Crystal; Symmetry; Theory; Result
orthorhombic RbFe₂S₃; Cmcm; r2SCAN shifted to the HSE06 gap; "real part of the refractive index for E ∥ a at 589 nm 2.86; nb(589 nm) 2.31; refractive index at 589 nm for light polarized along c 2.94"
triclinic C₃₀H₂₂Co₂N₄O₁₀; P-1; r2SCAN+rVV10 shifted to the HSE06 gap; "index of refraction at 589 nm along a principal axis tilted 43° from a 1.59; 589 nm refractive index along an indicatrix axis inclined at 43° to b 1.94; n(589 nm) at 40° from c 2.10"
monoclinic Ba₇Sr₅Mo₄N₁₆; P2₁; r2SCAN shifted to the HSE06 gap; "real part of the refractive index for E ∥ a at 589 nm 2.44; refractive index at 589 nm for light polarized along c 2.47; nb(589 nm) 2.48"
triclinic C₁₆H₃₈N₄O₄; P-1; r2SCAN+rVV10 shifted to the HSE06 gap; "n(589 nm) at 48° from c 1.56; index of refraction at 589 nm along a principal axis tilted 33° from a 1.62; n(589 nm) at 47° from c 1.63"
tetragonal Sr₃Ti₂O₅F₄; I4/mmm; r2SCAN shifted to the HSE06 gap; "no(589 nm) 2.09; refractive index at 589 nm for light polarized along c 1.90"
PbTaF7; P21/m; r2SCAN shifted to the HSE06 gap; "nb(589 nm) 1.70; index of refraction at 589 nm along a principal axis tilted 9° from a 1.70; refractive index n for 589 nm light polarised almost normal to the a–b plane 1.71"
orthorhombic Ga₂GeV₁₂S₂₄; Imm2; r2SCAN shifted to the HSE06 gap; "real part of the refractive index for E ∥ a at 589 nm 3.52; nb(589 nm) 3.70; refractive index at 589 nm for light polarized along c 4.01"
trigonal Cs₂Y₂Te₃Se; P3m1; r2SCAN shifted to the HSE06 gap with spin–orbit coupling; "no(589 nm) 2.78; refractive index at 589 nm for light polarized along c 2.59"